First-principles data

Interstitial Y in Y3O4Br [Cmcm] (in the growth that favours it most) was studied in r2SCAN with HSE06 band edges, where its formation energy at the VBM for charge state +3 equals -9.24 eV, its formation energy at the VBM for charge state +2 equals -4.93 eV, its formation energy at the VBM for charge state +1 equals -0.39 eV, its formation energy at the VBM for charge state 0 equals 5.10 eV and its formation energy at the VBM for charge state -1 equals 11.05 eV.

Within r2SCAN+rVV10 with HSE06 band edges, Cl on the Se site in Ga$_7$Se$_{10}$ [R32, #155] (Wyckoff position 9d at (0.59, 0, 0), chemical potential limit that minimizes the defect formation energy) (remark: further charges may be stable) is found to have a formation energy at the VBM for charge state +1 of -0.40 eV, a formation energy at the VBM for charge state 0 of 1.33 eV and a formation energy at the VBM for charge state -1 of 3.04 eV.